Computed values

When a Si dangling bond (backed by two Si and one O) near the interface of SiO2 on Si(001) (model 3) (0.7 Å into the Si from interface 2, total charge 0, reaction: Si• + H2O → Si-OH + H) is calculated with LC-ωPBE (remark: one path at one site in one model; the released atom ends up bonded, not free; an end point may not be fully relaxed; not checked against measurements), the ΔE_IS vs. DB⁰ + H₂O(g) is 1.07 eV.

When a Si dangling bond (backed by three O) near the interface of SiO2 on the polar faces of 4H-SiC (4.6 Å into the amorphous SiO2 from interface 1, the Si face, (0001), of 4H-SiC against SiO2, total charge 0, reaction: Si• + H2O → Si-OH + H) is calculated with LC-ωPBE (remark: one path at one site in one model; not checked against measurements), the ΔE_IS vs. DB⁰ + H₂O(g) is -0.02 eV and the energy of the reaction-path end point relative to the neutral dangling bond and H₂O at infinite separation is -0.57 eV.

We ran r²SCAN on Si DB with Si_2O backbonding near the interface of HfO₂/SiO₂/Si(001) (0.5 Å into the Si from interface 4, the lower (001) face of Si against SiO2, total charge 0, reaction: Si• + H2O → Si-OH + H) (remark: one path at one site in one model; the released atom ends up bonded, not free; not checked against measurements) and found that its ΔE_IS vs. DB⁰ + H₂O(g) is -1.35 eV, its ΔE_TS vs. DB⁰ + H₂O(g) is 0.06 eV and its energy of the reaction-path end point relative to the neutral dangling bond and H₂O at infinite separation is -1.53 eV.

We ran RPBE on a Si dangling bond (backed by two Si and one Ge, a model of the Pb1 centre) near the interface of SiO₂ on Si₀.₇₅Ge₀.₂₅(001) coherently strained to Si (1.0 Å into the Si0.75Ge0.25 from interface 1, total charge 0, reaction: Si• + H2O → Si-OH + H) (remark: one path at one site in one model; the released atom ends up bonded, not free; an end point may not be fully relaxed; not checked against measurements) and found that its ΔE_IS vs. DB⁰ + H₂O(g) is 0.17 eV, its ΔE_TS vs. DB⁰ + H₂O(g) is 2.14 eV and its energy of the reaction-path end point relative to the neutral dangling bond and H₂O at infinite separation is 0.40 eV.